compound & symmetry & case & theory & remark & result \\
\hline
Ta24Al6C18Cl & P-62m & no spin & r2SCAN & - & mean atomic volume 13 A^3/atom \\
B2 FeRh & Pm-3m & (110) surface & r2SCAN & - & O adsorption energy (r2SCAN) -0.514 eV \\
Cd(OH)2 & P-3m1 & scheme: MBD-FI, parts: layers & HSE06 without dispersion (on r2SCAN+rVV10's structures) & - & exfoliation energy E_exf at the HSE06 level with no vdW term 8.5 meV Å⁻² \\
SnNi3Zn2O8 & C2/m, no. 12 & - & r2SCAN & - & largest atom-resolved magnetic moment 1.59 μ_B; saturation magnetisation μ_0M_s 0.32 T; magnitude of the spin polarization at the Fermi level 100 %; magnetic energy difference ΔE = E_other − E_FM (lowest-energy other order) 12 meV per magnetic atom \\
LiBa4CuO4(CO3)2 & I-42m & - & HSE06 & - & magnetization M 0.0 Bohr magnetons per atom \\
Cu3TiSe4 & P-43m & (110) surface & r2SCAN & - & specific surface energy 0.4 J/m^2 \\
FeSiB & C2/m & - & r2SCAN & - & mass per unit volume 5.25 g cm⁻³; energy relative to the most stable decomposition products 56 meV per atom; atomisation energy per atom 5.34 eV atom⁻¹; electronic density of states at the Fermi level N(E_F) 0.09 per eV per atom \\
TcHf15O32 & P1, no. 1 & - & r2SCAN & the magnetic order is undecided & largest atom-resolved magnetic moment 1.67 μ_B; saturation magnetisation μ_0M_s 0.06 T; magnetic energy difference ΔE = E_other − E_FM (lowest-energy other order) 0.0 meV per magnetic atom \\
Ga2ZnGeN4 & I-42m, no. 121 & neutral vacancy on the zinc sublattice, Zn-rich & r2SCAN & - & formation energy E_f 5.4 eV \\
GaCo10B3(111) surface & Fm-3m, no. 225 & - & r2SCAN & - & specific surface energy 2.2 J/m^2 \\
IrAg2O4 & P2/m, no. 10 & - & r2SCAN & - & B_0 32 GPa \\
CoO2 & P42/mnm & - & r2SCAN & - & mass per unit volume 5.91 g cm⁻³; energy relative to the most stable decomposition products -7 meV per atom; atomisation energy per atom 4.59 eV atom⁻¹; electronic density of states at the Fermi level N(E_F) 0.18 per eV per atom \\
AgHoSe2 & P212121, no. 19 & - & r2SCAN+rVV10 & - & mean atomic volume 24 A^3/atom \\
In8RuP7F48 & P-1, no. 2 & - & r2SCAN & - & B_0 15 GPa \\
Ir5Mn & P2/m, no. 10 & neutral vacancy on the manganese sublattice, Mn-rich & r2SCAN & - & formation energy E_f 2.6 eV \\
GaFe4Y3O12(100) surface & I-42d, no. 122 & - & r2SCAN+U & may be polar & specific surface energy 1.5 J/m^2 \\